Mo₂B₉P₁₃ (R3m) by DFT (r2SCAN) → energy above competing phases 33 meV/atom
AgAuSc₂O₄ (P2/m) by r2SCAN+rVV10 → energy above competing phases 11 meV/atom
Sr₁₃YCu₂₇PdO₂₈ (P1) by B3LYP → energy above competing phases 27 meV/atom
La₂CBr₂ (P-3m1) by r2SCAN+D4 → energy above competing phases 150 meV/atom
W₃Ni₄Pt₂ (Immm) by DFT (r2SCAN) (remark: with spin-orbit coupling) → energy above competing phases 35 meV/atom
Fe₁₀Pt₁₇Al₃ (P2/m) by DFT (r2SCAN) → energy above competing phases 56 meV/atom, states at Fermi level 0.43 per eV per atom
FeVSi₂O₆ (Pna2₁) by r2SCAN+U → energy above competing phases 39 meV/atom
Y₅Pd₂Au (I4/mcm) by DFT (r2SCAN) (remark: with spin-orbit coupling) → energy above competing phases 41 meV/atom
Ce₂ZrO₆ (C2/c) by DFT (r2SCAN) → energy above competing phases 50 meV/atom
Nb₆AuBi (Cmcm) by DFT (r2SCAN) (remark: with spin-orbit coupling) → energy above competing phases 100 meV/atom
NaOH·H₂O (Pbca) by r2SCAN+rVV10 → energy above competing phases -13 meV/atom
Cs₁₂O₃Te₂ (R-3m) by r2SCAN+rVV10 → energy above competing phases 22 meV/atom
NaLi₅MgTe₄ (C2/c) by optB86b-vdW → energy above competing phases 28 meV/atom
CaIn₂S₄ (Cccm) by r2SCAN+rVV10 → energy above competing phases 44 meV/atom
Ta₇Nb₂InS₂ (P4/mmm) by DFT (r2SCAN) (remark: with spin-orbit coupling) → energy above competing phases 52 meV/atom
GaSi₃C₃N (R3m) by DFT (r2SCAN) → energy above competing phases 52 meV/atom
NaMgSbO₄ (Pbcn) by DFT (r2SCAN) → energy above competing phases 22 meV/atom
CaPaSb₂ (I4₁/amd) by DFT (r2SCAN) → energy above competing phases 9 meV/atom
Ca₁₅Zn₄BeO₂₀ (P1) by r2SCANh → energy above competing phases 96 meV/atom
NiRhO3 (R3c) by DFT (r2SCAN) → energy above competing phases 24 meV/atom, states at Fermi level 0.20 per eV per atom
MoGe2 (P6222) by DFT (r2SCAN) → energy above competing phases 66 meV/atom, states at Fermi level 0.17 per eV per atom
TiCoB₃ (Cmcm) by DFT (r2SCAN) → energy above competing phases 34 meV/atom, states at Fermi level 0.17 per eV per atom
La₂WO₆ (P-3) by r2SCAN+U → energy above competing phases -46 meV/atom
Hf₉Ti₃Os₈Pd₈ (C2/m) by DFT (r2SCAN) → energy above competing phases 53 meV/atom, states at Fermi level 0.31 per eV per atom